Calculated properties

With BEEF-vdW, we obtain for tetragonal ordered Zr₀.₅Ti₁.₅Ge (I4mm) a N(E) within ~0.2 eV of E_F of 1.002 states/eV per atom. With PBEsol, we obtain for tetragonal Co₃Pt₄Cu intermetallic (P4/mmm) a heat of formation of -0.09 eV/atom. Calculations on gold at the palladium position (next to 3 Pb and 6 Yb) in hexagonal YbPdPb intermetallic (P6̄2m) (16.7% Au substitution) with r²SCAN yield an average bond length at the dopant site (9 nearest neighbors) of 3.062 Å. With r²SCAN, we obtain for iron at the manganese position in tetragonal MnPt₇ intermetallic (I4/mmm) (site fraction 1/4) (remark: doubtful) a cell spin magnetic moment of 0.046 μB and a degree of spin polarisation around E_F of -5.90 %. Calculations on the (100) face of tetragonal Ba₂Sr₂P₂O (I4/mmm) (d_slab = 12.1 Å) with HSE06 (remark: doubtful: it includes the strain energy of another functional's geometry) yield a surface formation energy of 0.80 J m-2. With AM05, we obtain for a neutral cadmium-on-tin antisite in ilmenite cadmium metastannate (40-site supercell, all Δμ = 0 relative to the elemental phases) (remark: doubtful: it includes the strain energy of another functional's geometry) a defect formation enthalpy ΔH_f of 5.38 eV. Calculations on trigonal YTlGeBr₆ (P312) with HSE06 yield a calculated E_g (direct) of 4.245 eV. Calculations on tetragonal Ti₄IrRh intermetallic (P4/mmm) with r²SCAN yield a N(E) within ~0.2 eV of E_F of 0.389 states/eV per atom. Calculations on the (10-10) surface of MgPt2Ga (P63/mmc) (11.0 Å film) with HISS (remark: doubtful: it includes the strain energy of another functional's geometry) yield a surface formation energy of 1.67 J m-2. With r²SCAN, we obtain for the (11-20) surface of YSc2S3 (P-3m1) (5.6 Å film) a surface formation energy of 1.09 J m-2. With r²SCAN, we obtain for the (010) face of orthorhombic TiCu₂ intermetallic (Cmcm) (d_slab = 4.5 Å) a N(E) within ~0.4 eV of E_F of 0.697 states/eV per atom. With r²SCAN+rVV10, we obtain for cobalt at the tungsten position in monoclinic calcium wolframate (C2/c) (site fraction 1/4) a cell spin magnetic moment of 3 μB and a largest local spin magnetic moment μ_spin of 1.668 μB. Calculations on trigonal HfTaV intermetallic (P3m1) with PBEsol yield an average volume per atom of 17.4 Å³/atom. With HISS, we obtain for the (101̄1) face of rhombohedral platinum palladium telluride (PtPd₂Te₆) (R3̄) (d_slab = 11.3 Å) a WF of 5.15 eV. With PBEsol+DMFT, we obtain for orthorhombic TiFePd₄ intermetallic (Cmmm) a maximum dynamically screened moment of a d shell in the paramagnetic state of 2.465 μB and a max. instantaneous d moment of 2.681 μB. With r²SCAN, we obtain for the (112̄0) face of hexagonal V₄ZnC₂S (P6̄m2) (d_slab = 7.5 Å) a surface formation energy of 2.34 J m-2.